DFT results

Formula; System; Theory; Remark; Result
B3 aluminium arsenide; S_As defect, net charge +1 e; r2SCAN meta-GGA; "such values missed their lab check, which had only other elements; one k-point can split like atoms by about 0.3 eV"; initial-state E_B(defective) − E_B(pristine) for Al 2p, averaged over 4 atoms 2.5 Å from the defect center 0.85 eV
wurtzite aluminium nitride; Y_Al–V_Al, net charge -3 e; r2SCAN meta-GGA; such values missed their lab check, which had only other elements; "initial-state E_B(defective) − E_B(pristine) for Al 2p, averaged over 2 atoms 2.8 Å from the defect center -1.54 eV; initial-state shift in Al 2p core-electron binding energy (ΔCEBE) from its perfect-crystal value, for a single atom 2.9 Å from the defect center -1.66 eV; initial-state shift in Al 2p core-electron binding energy (ΔCEBE) from its perfect-crystal value, for a single atom 3.3 Å from the defect center -1.62 eV; initial-state shift in Al 2p core-electron binding energy (ΔCEBE) from its perfect-crystal value, for a single atom 3.4 Å from the defect center -1.10 eV; initial-state shift in Al 2p core-electron binding energy (ΔCEBE) from its perfect-crystal value, for a single atom 3.9 Å from the defect center -1.66 eV; initial-state E_B(defective) − E_B(pristine) for Al 2p, averaged over 2 atoms 4.1 Å from the defect center -1.56 eV"